When regular Hf-O bond near the a-HfO2/a-SiO2 interface (2.1 Å into the amorphous HfO2 from interface 1, total charge 0, reaction: among the atoms of Hf-O + H2O, a step that breaks Hf-O, Hf-O, Hf-O and O-H and forms Hf-O, Hf-O, Hf-O, Hf-O, Hf-O and O-H) is calculated with r2SCAN+rVV10 (remark: one path at one site in one model; not checked against measurements), the initial-state energy, EIS, with the lone neutral site and H2O in the gas phase as the energy zero is -0.73 eV and the final-state energy, EFS, with the bare neutral site and H2O in the gas phase as the energy zero is 0.70 eV. We ran DFT (r2SCAN) on an O vacancy close to the o-Hf0.5Zr0.5O2(100)/a-SiO2 heterointerface (5.0 Å into the amorphous SiO2 from interface 1, total charge 0, reaction: Si-Si + H2O → Si-OH + H-Si) (remark: one path at one site in one model; may include a change elsewhere in the stack; the start differs between HSE06 and r2SCAN; not checked against measurements) and found that its initial-state energy, EIS, with the lone neutral site and H2O in the gas phase as the energy zero is -0.38 eV.